Calculated properties

Crystal  Symmetry  System  Method  Result
NaGeP  R3m, rhombohedral  -  r2SCAN  lattice parameter a 3.636 Å; lattice parameter c 17.02 Å
Zr₆Hf₂AsP₇  Fmm2, orthorhombic  close pair  SCAN+rVV10  average DOS within approximately ±0.4 eV of the Fermi level 0.429 states/eV per atom
PtYP  P6̄m2, hexagonal  Sc atom occupying an Y lattice site, 1 in 12  r2SCAN  lattice parameter a 4.093 Å; lattice parameter c 3.901 Å; mean distance between the dopant and its 12 nearest neighbours 3.025 Å; per-atom volume change ΔV/V_0 -0.867 %
Y6GaBi2  P31m  -  r2SCAN  lattice parameter a 8.350 Å; lattice parameter c 4.310 Å
Cs2CaCd2S4  C2/m  -  PET-OMAD-S (machine-learned potential)  polycrystalline shear modulus in the Voigt-Reuss-Hill approximation 15.97 GPa; Hill Young's modulus E_H 40.34 GPa; ν_H 0.263; aggregate compressional wave velocity V_P 3.376 km s⁻¹; shear sound speed (polycrystalline) 1.914 km s⁻¹; θ_D from the mean sound velocity 208.9 K
Y₂Sb(101)  P4/nmm, tetragonal  11.7 Å film  PET-MAD-S 1.6 (machine-learned potential)  surface energy γ 1.29 J m-2
In₂Ti₆O  P3̄m1, trigonal  -  r2SCAN  cell volume per atom 16.1 Å^3/atom
Hf₅Te₄(110)  I4/m, tetragonal  15.0 Å film  HSE06  calculated band gap 0.00 eV